K2PuTa2O7 [I4/mmm]; r²SCAN; nearest neighbours (Ta–O) 1.85 Å; nearest neighbours (Pu–O) 2.70 Å; nearest neighbours (K–O) 2.72 Å
NaGaGeO4 [No. 82]; r²SCAN; nearest neighbours (Ge–O) 1.75 Å; nearest neighbours (Ga–O) 1.83 Å; nearest neighbours (Na–O) 2.37 Å
RuCu5Zn6 intermetallic [No. 71]; r²SCAN; nearest neighbours (Cu–Zn) 2.52 Å; nearest neighbours (Ru–Zn) 2.55 Å
HfTi2Bi intermetallic [No. 123]; r²SCAN; nearest neighbours (Ti–Bi) 2.97 Å; nearest neighbours (Hf–Ti) 3.00 Å
barium ditelluride (BaTe2) [No. 62]; r2SCAN+rVV10; nearest neighbours (Te–Te) 3.02 Å; nearest neighbours (Ba–Te) 3.50 Å
lithium bismuth zinc fluoride LiBiZnF6 [No. 163]; r²SCAN; nearest neighbours (Li–F) 2.01 Å; nearest neighbours (Zn–F) 2.02 Å; nearest neighbours (Bi–F) 2.29 Å
BaBiO(BO3) [No. 12]; r²SCAN; nearest neighbours (B–O) 1.38 Å; nearest neighbours (Bi–O) 2.02 Å; nearest neighbours (Ba–O) 2.84 Å
Ba(SCN)Cl·H2O [No. 62]; r2SCAN+rVV10; nearest neighbours (O–H) 0.97 Å; nearest neighbours (C–N) 1.17 Å; nearest neighbours (C–S) 1.63 Å; nearest neighbours (Ba–O) 2.70 Å; nearest neighbours (Ba–Cl) 3.16 Å
Ti2Pt9Zn intermetallic [No. 123]; r²SCAN; nearest neighbours (Ti–Pt) 2.69 Å; nearest neighbours (Pt–Pt) 2.75 Å; nearest neighbours (Pt–Zn) 2.77 Å
Ru2IrO6 [P321]; r²SCAN; nearest neighbours (Ru–O) 1.96 Å; nearest neighbours (Ir–O) 1.97 Å
yttrium scandium sulfide YScS2 [No. 160]; r²SCAN; nearest neighbours (Sc–S) 2.55 Å; nearest neighbours (Y–S) 2.73 Å
Pt2AgSn intermetallic [No. 225]; r²SCAN; nearest neighbours (Pt–Ag) 2.80 Å; nearest neighbours (Pt–Sn) 2.80 Å